Simulation summary

C₉H₁₁NO₃S in P2₁/m, No. 11 by r2SCAN+rVV10 → effective mass m_n* for electrons 3° away from the a axis 5.6 m_e, electron effective mass along the b axis 14 m_e, electron effective mass in a direction tilted 3 degrees from the perpendicular to the ab plane 14 m_e
ZrIn₂ in Cmmm, No. 65 by DFT-r2SCAN → shear modulus μ 49.5 GPa, elastic modulus (E) 125 GPa, Poisson ratio 0.27, mass per unit volume 8.01 g/cm^3, bulk modulus −V(∂P/∂V) 90.1 GPa, universal elastic anisotropy (A_U) 0.16
ZrNb2B4 in Immm by DFT-r2SCAN (remark: metallic, and in good metals electrons carry most of the heat) → ratio of bulk to shear moduli (K/G) 1.20, longitudinal sound velocity 8.91 km/s, sound velocity v_T (shear mode) 5.60 km/s, mean acoustic wave velocity 6.16 km/s, θ_D 827 K, κ_min 2.3 W/(m K)
Y₂MgRh₅Si₂ in P4/mbm, No. 127 by DFT-r2SCAN → absorption cross section per particle volume (C_abs/V) for a small sphere immersed in water, 400 to 700 nm 21 μm²/μm³, absorption cross section per particle volume (C_abs/V) for a small sphere immersed in water, 700 to 1350 nm 4.9 μm²/μm³
C₂H₈N₁₀O₂ in P2₁/c, No. 14 by r2SCAN+rVV10 shifted to the HSE06 gap → refractive index n at 26° from [100] (λ = 589 nm) 1.53, refractive index at 589 nm at 15° to the c axis 1.99, index of refraction for b-polarized light (589 nm) 2.00
Ag₆AuIn in P4/mmm, No. 123 by DFT-r2SCAN → number of electrons in occupied 4d states per Ag atom 9.8, band center ε_4d − E_F of occupied Ag states -4.93 eV, number of electrons in occupied 5d states per Au atom 9.8, band center ε_5d − E_F of occupied Au states -4.31 eV, number of electrons in occupied 5s states per In atom 1.4, band center ε_5s − E_F of occupied In states -5.94 eV
LaTe₂S in Cmcm, No. 63 by r2SCAN+rVV10 → band center ε_5p − E_F of occupied Te states -3.19 eV, number of electrons in occupied 3p states per S atom 4.7, band center ε_3p − E_F of occupied S states -3.10 eV
Ni3Zn2 in R-3m by DFT-r2SCAN → worst-axis ρ_0λ 8.36 ×10⁻¹⁶ Ω m²
Pr2Zn3Ge6 in Cmcm by DFT-r2SCAN → real part of the dielectric constant at a wavelength of 633 nm 9.0, ε_2 at 633 nm 26
AuZrF₆ in P1̄, No. 2 by r2SCAN+rVV10 → hole DOS effective mass 20 m_e, valence band effective density of states N_v at 300 K 2.2e+21 per cm³, ΔE to next VB (same spin) 0.24 eV
K₂USnSe₄ in P2/m, No. 10 by r2SCAN+rVV10 → ΔE to next VB (same spin) 0.16 eV
Cs₂RaI₄ in C2/m, No. 12 by r2SCAN+rVV10 → hole mass 12° off [101̄] 0.56 m_e, hole mass along the b-axis 2.2 m_e, hole mass 7° off [101] 3.9 m_e
Rb₂GeBr₂Cl₄ in I4/mmm, No. 139 by r2SCAN+rVV10 → number of electrons in occupied 4p states per Rb atom 6.0, mean energy of the filled rubidium 4p states measured from the valence band edge -8.94 eV, number of electrons in occupied 4s states per Ge atom 1.2, mean energy of the filled germanium 4s states measured from the valence band edge -9.19 eV, number of electrons in occupied 4p states per Ge atom 2.0, number of electrons in occupied 4p states per Br atom 5.4
A15 Ta₃Au in Pm3̄n, No. 223 by DFT-r2SCAN → net spin moment 0.1 μB per atom
CuAmOTe in P4/nmm, No. 129 by DFT-r2SCAN → perceptual lightness L* 57, color coordinate a* -3, b* -11, CIELAB chroma 11
YScNi₂ in P4/mmm, No. 123 by DFT-r2SCAN → calculated energy band gap 0.0 eV
YAl₂Sn in P4/mmm, No. 123 by DFT-r2SCAN (remark: metallic, and in good metals electrons carry most of the heat) → ratio of bulk to shear moduli (K/G) 2.51, longitudinal sound velocity 4.59 km/s, sound velocity v_T (shear mode) 2.34 km/s, mean acoustic wave velocity 2.62 km/s, θ_D 281 K, κ_min 0.67 W/(m K)
Cs2HgF4 in I4/mmm by DFT-r2SCAN → number of electrons in occupied 5p states per Cs atom 5.9, mean energy of the filled cesium 5p states measured from the valence band edge -6.34 eV, number of electrons in occupied 5d states per Hg atom 9.9, mean energy of the filled mercury 5d states measured from the valence band edge -4.21 eV, number of electrons in occupied 2p states per F atom 5.8, mean energy of the filled fluorine 2p states measured from the valence band edge -2.32 eV
ScAuSi in P6₃mc, No. 186 by DFT-r2SCAN → number of electrons in occupied 3d states per Sc atom 1.9, band center ε_3d − E_F of occupied Sc states -3.20 eV, number of electrons in occupied 5d states per Au atom 9.5, band center ε_5d − E_F of occupied Au states -6.45 eV, number of electrons in occupied 3p states per Si atom 3.4, band center ε_3p − E_F of occupied Si states -4.08 eV
Gd₄ReBr₄ in P4/ncc, No. 130 by r2SCAN+rVV10 shifted to the HSE06 gap → ordinary refractive index at 589 nm 3.36, RI at 589 nm (along c) 3.05
NaAmO₂(CO₃) in P6₃/mmc, No. 194 by r2SCAN shifted to the HSE06 gap → refractive index extrapolated to infinite wavelength 1.83, clamped-ion dielectric permittivity ε(∞) 3.36, refractive index at 589 nm 1.94, birefringence Δn at long wavelengths 0.216, birefringence value (Δn) at λ = 589 nm 0.158, direct absorption onset at α = 1 μm⁻¹ 2.55 eV
C₁₅H₁₀ClN₃O₅ in P1̄, No. 2 by r2SCAN+rVV10 → density of states effective mass for electrons 6.2 m_e, effective density of states at the conduction band edge at 300 K 3.8e+20 per cm³, energy difference between the first and second conduction bands 0.11 eV, hole effective mass 7.3 m_e, hole DOS effective mass 7.2 m_e, valence band effective density of states N_v at 300 K 4.9e+20 per cm³
Ni4Pd3Pt in I4/mmm by DFT-r2SCAN → J_s 0.57 T, spin polarisation at the Fermi level -76 %
RbTl2BiBr6 in R3 by r2SCAN+rVV10 shifted to the HSE06 gap → direct absorption onset at α = 1 μm⁻¹ 3.96 eV, calculated blueshift of the absorption onset from the bandgap 0.02 eV, direct absorption onset at α = 10 μm⁻¹ 4.25 eV, linear absorption coefficient (direct transitions, 589 nm) 0.00 per μm, ideal solar cell efficiency for a 0.5 μm thick absorber with direct absorption only 0.0 %
C₁₁H₁₂CuMoN₂O₉P₂ in P1̄, No. 2 by DFT-HSE06 → maximum absolute local magnetic moment on Cu (atomic-sphere integration) 0.75 μ_B
ZrRhSn in P6̄2m, No. 189 by DFT-r2SCAN → number of electrons in occupied 5p states per Sn atom 2.9, band center ε_5p − E_F of occupied Sn states -3.54 eV
K₂VBr₄Cl₂ in C2/m, No. 12 by r2SCAN+U+rVV10 → number of electrons in occupied 3p states per K atom 6.0, mean energy of the filled potassium 3p states measured from the valence band edge -12.17 eV, number of electrons in occupied 3d states per V atom 3.4, mean energy of the filled vanadium 3d states measured from the valence band edge -2.52 eV, number of electrons in occupied 4p states per Br atom 5.5, mean energy of the filled bromine 4p states measured from the valence band edge -1.47 eV
Cs₂WOCl₅ in I4mm, No. 107 by DFT-HSE06 → maximum absolute local magnetic moment on W (atomic-sphere integration) 0.31 μ_B
GaAl₁₄Si in Amm2, No. 38 by DFT-r2SCAN → number of electrons in occupied 3p states per Si atom 2.7, band center ε_3p − E_F of occupied Si states -4.26 eV
AuSnF₆ in P1̄, No. 2 by r2SCAN+rVV10 → ratio of bulk to shear moduli (K/G) 3.04, longitudinal sound velocity 2.89 km/s, sound velocity v_T (shear mode) 1.38 km/s, mean acoustic wave velocity 1.55 km/s, θ_D 191 K, κ_min 0.53 W/(m K)
cobalt(III) phosphate in Pna2₁, No. 33 by r2SCAN+U → ratio of bulk to shear moduli (K/G) 0.57, longitudinal sound velocity 2.58 km/s, sound velocity v_T (shear mode) 1.87 km/s, mean acoustic wave velocity 2.02 km/s, θ_D 237 K, κ_min 0.55 W/(m K)
YV₆Ge₆ in P6/mmm, No. 191 by DFT-r2SCAN → ω_p 2.36 eV, rms Fermi velocity ⟨v_F²⟩^(1/2) 3.45 ×10⁵ m/s, ρ_0 × λ 31.6 ×10⁻¹⁶ Ω m², smallest intraband plasma frequency 1.34 eV, highest plasma frequency ω_p in any direction 2.73 eV, resistivity × MFP along the best axis 24.2 ×10⁻¹⁶ Ω m²